DFT results

| Formula | Case | Functional | Remark | Result |
|---|---|---|---|---|
| dissociation of adsorbed HCHO to adsorbed CH$_2$ and O on Ir(111) with 3.1 preadsorbed acetylacetonate ligands per nm² | 1.61 nm² cell, acac: acetylacetonate | rev-vdW-DF2 | the layer has a lower arrangement that the search missed; the barrier may be too high, as the path starts above the reactants' lowest state; the search may have missed a lower arrangement of the layer | C-O distance in the transition state (breaking bond) 2.05 Å; magnitude of the transition state's imaginary frequency (rigid slab) 429 cm-1; net Bader charge on the adsorbate in the transition state -0.80 e; zero-point correction to the forward barrier -0.06 eV |
| amorphous indium-gallium oxide (1:5 In:Ga) | Ga atom (bonded to 4 O and 1 H; to 5 O without the defect; 2.02 Å from the defect) at an O vacancy holding two H (charge +2; as one H on metal and a hydroxyl; the missing O was bonded to 3 Ga; nearest metals Ga at 1.8 Å, Ga at 2.1 Å, Ga at 2.1 Å, Ga at 3.1 Å and Ga at 3.6 Å) | LAK on r2SCAN geometries | such values missed their lab check; a learned potential made the glass | quadrupole coupling C_Q of ⁷¹Ga -29.0 MHz |